Calculated properties

compound & symmetry & method & calculated band gap [eV] \\
\hline
Bi2MgO4 & C2/m & G0W0 with spin-orbit coupling & 3.51 \\